{"compound": "gaseous SF4Cl", "system": "name: chlorotetrafluorosulfur", "method": "ωB97M-V without VV10//ωB97X-D3(BJ)", "remark": "not checked against measurements", "orientationally averaged static electronic polarizability [Å3]": 7.11}
{"compound": "dissociative (e,2e) reaction of gas-phase MgBr yielding Mg⁺ and atomic Br", "method": "r2SCAN-D4//ωB97X-D3(BJ)", "remark": "not checked against measurements", "thermochemical threshold at 0 K [eV]": 10.34}
{"compound": "amorphous phase of InGaZnO4 (3 K/ps quench)", "system": "O atom (bonded to 2 In and 1 Ga; 3.98 Å from the defect) at an O vacancy (charge +2; the missing O was bonded to 2 Ga and 1 Zn; nearest metals Ga at 1.9 Å, Zn at 1.9 Å, Ga at 2.0 Å, Zn at 3.2 Å and Zn at 3.3 Å)", "method": "HSE06 on r2SCAN geometries", "remark": "such values missed their lab check; a learned potential made the glass", "C_Q (e²qQ/h) of ¹⁷O [MHz]": 4.79}
{"compound": "CH4_ad on the Si termination of tetragonal MoSi2(112) already bearing O adatoms at an areal density of 14.5 nm⁻²", "system": "1.24 nm² cell", "method": "RPBE//rev-vdW-DF2", "remark": "the same calculation in rev-vdW-DF2 missed its lab check on clean surfaces; the surface itself rearranges; the layer has a lower arrangement that the search missed; may include a further rebuilding of the surface", "adsorption energy, with more negative values meaning stronger binding [eV]": 0.10, "ΔE_ads relative to the clean surface (positive = weaker adsorption) [eV]": 0.04}
{"compound": "B1 magnesium monoxide", "system": "(H_i–V_Mg) defect complex, charge 0, spin 1/2, about C4v symmetry, nucleus: O with 5 Mg at 2.14 to 2.23 Å, with the most spin", "method": "hybrid DFT (HSE06)", "remark": "HSE06, which gave the structure, may spread the hole too far", "isotropic hyperfine interaction with the oxygen-17 nucleus [MHz]": -46.1, "¹⁷O dipolar hyperfine coupling T (A∥ = a_iso + 2T) [MHz]": -115, "¹⁷O CQ [MHz]": -14.6, "electric field gradient asymmetry parameter": 0.00, "spin-up minus spin-down electron count in the atom's Voronoi cell [electrons]": 0.778, "net s-electron spin within the atom's projector augmented-wave sphere [electrons]": 0.012}
{"compound": "isolated neutral Sc–Pd diatomic system", "system": "lowest electronic state found, spin-unrestricted", "method": "scalar-relativistic r2SCAN", "⟨S²⟩ at 0.6 Å": 3.76, "⟨S²⟩ at 0.7 Å": 0.77, "⟨S²⟩ at 0.8 Å": 0.76, "⟨S²⟩ at 0.9 Å": 0.76, "⟨S²⟩ at 1 Å": 0.77, "⟨S²⟩ at 1.1 Å": 0.77}
{"compound": "(111)-oriented SrTiO3/SrZrO3 perovskite superlattice", "system": "1 and 1 cation planes in turn, stress-free, space group P21/c, pseudocubic axes a ≤ b ≤ c", "method": "r2SCAN+rVV10", "remark": "this method missed its lab check; omits the quantum motion that keeps real SrTiO3 non-polar", "soft-mode frequency along the a axis [cm-1]": 134, "polar soft-mode frequency ωSM along b [cm-1]": 131, "soft-mode frequency ωs in the c direction [cm-1]": 131, "relative weight of the soft mode in the phonon part of the permittivity (E ∥ a)": 0.31, "soft-mode fraction of the ionic dielectric constant along b": 0.21, "relative weight of the soft mode in the phonon part of the permittivity (E ∥ c)": 0.21}
{"compound": "Zn3La2Ge6", "space_group": "Cmcm", "system": "r2SCAN structure, axes c < a < b", "method": "hybrid DFT (HSE06)", "specific Sharvin conductance, (111) plane [×10¹⁵ S/m²]": 0.187}
{"compound": "isolated slab of 8 cation layers cleaved from bulk α-Al2O3 (corundum, R-3c) along the (0001) plane", "system": "indexed on a 4.8 × 4.8 × 13.0 Å cell, at +2% biaxial strain, bare", "method": "PBEsol on r2SCAN+rVV10 geometries", "remark": "not checked against measurements", "surface energy σ (mean of both faces, relative to the equally strained crystal) [J/m²]": 1.62, "energy relative to the bulk α (corundum, R-3c) phase without strain [meV per cation]": 269.9, "energy of the equally strained crystal that it was cut from relative to the bulk α (corundum, R-3c) phase without strain [meV per cation]": 13.2, "absolute electrostatic potential energy difference between the vacuum regions on either side of the slab [eV]": 0.01}
{"compound": "NEtMe2 adsorbed on α-cristobalite SiO2(101) with 4.9 single silanols per nm²", "system": "coverage 0.61 per nm², intact", "method": "RPBE-D3//r2SCAN+rVV10", "remark": "the same calculation in r2SCAN+rVV10 missed its lab check", "Ead (negative values indicate attraction to the surface) [eV]": -0.93}
{"compound": "zinc-blende indium monophosphide", "space_group": "F-43m", "system": "Sb_In defect, charge +2, no free-carrier scattering, 1e20 defects/cm³", "method": "HSE06 (partly with r2SCAN force constants) + T-matrix and Boltzmann transport", "remark": "the same calculation in r2SCAN missed its lab check on dopants that give free carriers; the defect's scattering is probably a little low", "lattice thermal conductivity κL at 300 K including only the force-constant perturbation of the defect [W/m·K]": 44.3}
{"compound": "clean C54-TiSi2(001) with adsorbed SOCl2", "system": "coverage 0.64 per nm², reacted: split into S (on Si and Ti), O (on Si and Ti) and 2 × Cl (on Ti), 1 S-O and 2 S-Cl bonds opened", "method": "rev-vdW-DF2", "remark": "the thin slab distorts; the surface is metastable, as it has a lower form", "shortest bond from adsorbate O to surface Ti [Å]": 1.88}
{"compound": "amorphous In-Ga mixed oxide with a molar In-to-Ga ratio of 1:2", "system": "O atom (bonded to 2 In and 1 Ga; 3.99 Å from the defect) at an O vacancy holding one H (charge -1; as H on metal; the missing O was bonded to 4 Ga; nearest metals Ga at 1.7 Å, Ga at 2.0 Å, Ga at 2.2 Å, Ga at 2.2 Å and Ga at 3.3 Å)", "method": "DFT (r2SCAN)", "remark": "such values missed their lab check; a learned potential made the glass; it may ionize in a larger cell; metals trap two of the electrons, and in HSE06 such forms are almost never as stable as charge +1", "C_Q (e²qQ/h) of ¹⁷O [MHz]": 6.30, "quadrupolar asymmetry parameter ηQ": 0.12}
{"compound": "antipolar Pbca Hf0.5Zr0.5O2 (100) slab in vacuum (6 cation layers)", "system": "indexed on a 10.0 × 5.2 × 5.1 Å cell, Hf and Zr in alternate planes, 1×2 cell, bare", "method": "one-shot HSE06 on r2SCAN+rVV10 orbitals and geometries", "remark": "not checked against measurements; the k-mesh can miss a band edge", "IP (average of both sides) [eV]": 8.15, "Eea averaged over the two sides [eV]": 2.79, "calculated band gap Eg (counting any surface states) [eV]": 5.36}
{"compound": "O-vacancy defect near the interface between Si4O5N2 and Si(001)", "system": "0.8 Å into the amorphous Si4O5N2 from interface 1, total charge +1, reaction: among the atoms of Si-H-Si, a step that breaks Si-H and forms N-H", "method": "r2SCAN + harmonic transition-state theory", "remark": "one path at one site in one model; a more direct path may be much lower; only H's modes are counted; no tunnelling; not checked against measurements", "forward H/D kinetic isotope effect at 125 °C": 2.1, "forward H/D kinetic isotope effect at 400 °C": 1.7, "KIE (kH/kD) of the reverse reaction at 125 °C": 4.3, "KIE (kH/kD) of the reverse reaction at 400 °C": 2.4}
{"compound": "clean Cu(111)", "system": "reaction [C4H9S]* + SiH3(NiPr2) → NiPr2* + [C4H9S]SiH3 (SiH3(NiPr2) = (diisopropylamino)silane) at a full inhibitor layer of butanethiol (bound by BuSH → C4H9S* + ½ H2; 6.1 per nm²), 1.48 nm² cell, gas at 10 Pa", "method": "transition-state theory on r2SCAN+rVV10", "remark": "not checked against measurements; a surface atom is drawn up, over an unknown barrier; an inhibitor lifts off the surface, over an unknown barrier; from a constrained structure, not a true saddle; with estimated vibrations", "base-10 logarithm of the Arrhenius A factor for reaction from the adsorbed precursor state in s⁻¹ at 250 °C": 12.4, "log10[k(250 °C)/s⁻¹] for the adsorbed precursor state reacting": -25.0}
{"compound": "amorphous Ga-Zn mixed oxide with a molar Ga-to-Zn ratio of 1:5", "system": "O atom (bonded to 1 Ga and 3 Zn; 3.87 Å from the defect) at interstitial H (charge -1; as a hydroxyl; nearest metals Zn at 2.4 Å, Zn at 2.4 Å, Zn at 2.4 Å, Ga at 2.9 Å and Zn at 2.9 Å)", "method": "LAK on r2SCAN geometries", "remark": "such values missed their lab check; a learned potential made the glass; metals trap two of the electrons, and in HSE06 such forms are almost never as stable as charge +1", "C_Q (e²qQ/h) of ¹⁷O [MHz]": 1.99}
{"compound": "the gas-phase reaction MoO2F2 → MoO2F + F", "method": "a collision-limit estimate on r2SCAN-D4//PBE0-D3(BJ)", "remark": "not checked against measurements", "log10 of the upper-bound first-order rate constant (s⁻¹) in the high-pressure limit at 200 °C": -44.3, "log10 of the upper-bound first-order rate constant (s⁻¹) in the high-pressure limit at 300 °C": -33.5, "log10 of the upper-bound first-order rate constant (s⁻¹) in the high-pressure limit at 400 °C": -25.9}
{"compound": "clean W(110)", "system": "reaction Ru(tmm)(CO)3 → Ru(CO)3* + tmm* (Ru(tmm)(CO)3 = tricarbonyl(trimethylenemethane)ruthenium), 1.13 nm² cell, gas at 10 Pa", "method": "transition-state theory on rev-vdW-DF2//r2SCAN+rVV10", "remark": "this method missed its lab check on sticking probabilities; a higher saddle may lie on the way; the adsorbed molecule has a nearly broken bond; with estimated vibrations", "log10[k(250 °C)/s⁻¹] for the adsorbed precursor state reacting": 4.3}
{"compound": "ferroelectric o-phase (Pca21) ZrO2 (001) layer between two grounded Cu (111) contacts", "system": "8 cation planes thick, fcc Cu strained to fit the film, abrupt single-domain model, polarization counted from cubic fluorite, planes counted from the interface that the polarization points away from", "method": "r2SCAN+rVV10", "remark": "not checked against measurements", "DOS at the Fermi level in cation layer 7 [per eV per cation]": 0.0046, "DOS at the Fermi level in cation layer 8 [per eV per cation]": 0.092}
{"compound": "polar Pca2₁ phase of HfO2 with 3.12 cat.% Te", "system": "stress-free, one quasi-random Hf31TeO64 cell, uniform polarization reversal with the polar and spacer layers swapping roles", "method": "HSE06 on r2SCAN+rVV10 geometries", "remark": "not checked against measurements; may be too low, as this method's own top may lie elsewhere", "barrier height for polarization switching [meV per formula unit]": 43.9}
{"compound": "Cp adsorbed on Sc/Si-terminated ScSi(010) (axes c < a < b)", "method": "RPBE//rev-vdW-DF2", "remark": "the same calculation in rev-vdW-DF2 missed its lab check", "reaction energy of formation from gaseous CH4 and gaseous H2 [eV]": 5.32}
{"compound": "a free-standing (011) film of 8 cation layers cut from polar orthorhombic (Pca21) HfO2", "system": "polar axis c, with 1 × (F⁻ added on the positive face and O replaced by F on the negative face) per 37 Å² cell", "method": "r2SCAN+rVV10", "remark": "not checked against measurements", "effective coordination number (ECN) in cation layer 1, counting from the positively polarised face": 5.5, "effective coordination number (ECN) in cation layer 2, counting from the positively polarised face": 6.5, "effective coordination number (ECN) in cation layer 3, counting from the positively polarised face": 6.8, "effective coordination number (ECN) in cation layer 4, counting from the positively polarised face": 6.7, "effective coordination number (ECN) in cation layer 5, counting from the positively polarised face": 6.7, "effective coordination number (ECN) in cation layer 6, counting from the positively polarised face": 6.7}
{"compound": "clean wurtzite ZnO(10-10)", "system": "C atom (in C2H6N; bonded to 3 H and N; one of 4 alike) of the adsorbed product of the step Hf(NMe2)3* → Hf(NMe2)2* + NMe2* (earlier: Hf(NMe2)4 dissociates at its bond to NMe2), coverage 0.75 per nm²", "method": "r2SCAN ΔSCF on r2SCAN+rVV10 geometries", "remark": "not checked against measurements; the product may have lower forms", "C 1s CLS vs. the C site with one N and 3 H as bonded neighbours in gas-phase TDMAHf [eV]": -0.35, "ΔBE_initial(C 1s) relative to C bound to 3 H and N in gas-phase TDMAHf [eV]": 0.94, "core-hole screening contribution to the C 1s core-level shift with respect to C bound to 3 H and N in gas-phase TDMAH [eV]": -1.29}
{"compound": "orthorhombic Hf0.5Zr0.5O2 between W(001) electrodes", "system": "model's 26 W atoms bonded to 14 W in the electrode in a stack", "method": "PBEsol on r2SCAN geometries", "remark": "atoms' shifts narrowly missed their lab check; one small model of the interface", "average initial-state W 4f core-electron binding energy shift (ΔCEBE) from the mean line in the electrode interior [eV]": 0.00, "minimum initial-state contribution to the W 4f binding-energy shift, measured from the mean line inside the electrode [eV]": -0.06, "highest initial-state W 4f chemical shift referenced to the mean peak position inside the electrode [eV]": 0.06}
{"compound": "hydroxylated monoclinic ZrO2(001), with 7.5 bridging OH per nm²", "system": "surface O atom (bonded to H and 2 Zr, and to Hf of the adsorbate; 0.1 Å above the adsorbate-free surface's top heavy atom) beside the adsorbed product of the step O-H* + HfCl4 → O-HfCl3* + HCl, coverage 0.93 per nm²", "method": "r2SCAN+rVV10", "remark": "the product may have lower forms", "interatomic distance between bonded O and H atoms [Å]": 0.96, "length of the shortest oxygen–zirconium bond [Å]": 2.24, "O-Zr bond length (max) [Å]": 2.38, "distance from surface O to the bonded Hf atom of the adsorbate [Å]": 2.14}
{"compound": "InGaZnO4 (R3m) containing 1.4×10²¹ cm⁻³ of Se_O defects (2.78% of O sites)", "system": "crystal with Ga and Zn in separate layers, periodic array of neutral dopants, site beside 1 Ga and 3 Zn, at the undoped r2SCAN lattice, site symmetry m, no spin-orbit coupling", "method": "TASK on r2SCAN geometries", "remark": "not checked against measurements; another form is close in energy, and other methods may prefer it", "CBM shift upon doping, with host-core alignment [eV]": 0.067, "spectral weight retained by the conduction band edge [%]": 97, "Se-projected weight of the conduction-band edge [%]": 1.2}
{"compound": "rhombohedral Sb2Te3", "space_group": "R-3m", "system": "interstitial Cr, in the growth that favours it most, with chemical potentials relative to the elements of -0.82 eV for Cr", "method": "r2SCAN+rVV10 with HSE06 band edges", "remark": "an unsure finite-size correction; a lower state may be missing; not checked against measurements", "energy of formation for net charge +1 with the electron chemical potential at the VBM [eV]": 1.19, "formation energy with the Fermi level at midgap [eV]": 1.41}
{"compound": "aqueous conversion of [Ni(C10H12N2O8)(H2O)]²⁻ (octahedral, triplet, ligand bound by 2 amine N and 3 carboxyl O) to [Ni(C10H12N2O8)]²⁻ (octahedral, triplet, ligand bound by 2 amine N and 4 carboxyl O)", "system": "balanced by liquid water; ligand, in any protonation state: ethylenediaminetetraacetate", "method": "r2SCAN-D4/SMD//B3LYP-D4 with no outer waters", "remark": "not checked against measurements; a species may have a lower form", "standard free energy change ΔG° at 25 °C [kJ/mol]": -12.7}
{"compound": "aqueous-phase Si–C bond cleavage by H2O in Si(OH)3-CH2CH2SiH3 (SiC or SiCO cluster model)", "system": "3 further explicit waters, in pure water, direct path with no adduct", "method": "ωB97M-V/SMD//B3LYP-D4", "remark": "this method missed its lab check", "ΔE_elec of the reactant complex vs. separated reactants [kJ/mol]": -39.5, "electronic energy of the transition state relative to the separated reactants (Si-O forms, Si-C breaks and 4 H transfers) [kJ/mol]": 149.6, "Eel(product complex) − Eel(separated reactants) [kJ/mol]": -132.0}
{"compound": "4H-carborundum", "system": "Be_C defect, on the quasi-cubic site of C, net spin 1 μB at charge +3 and 0 μB at charge +2", "method": "HISS", "remark": "it has rearranged away from the named sites; a lower electronic state was found; such barriers missed their lab check, and real ones can be far lower", "Marcus barrier for electron capture in charge state +3 [eV]": 0.98, "classical barrier for hole capture at charge state +2 (configuration-coordinate diagram) [eV]": 0.06, "Marcus hole-capture barrier, q = +2 [eV]": 0.03}
{"compound": "gaseous SiCl⁻", "system": "anion of: chlorosilylidyne radical", "method": "ωB97M-V//ωB97X-D3(BJ)", "ground-state multiplicity": 3}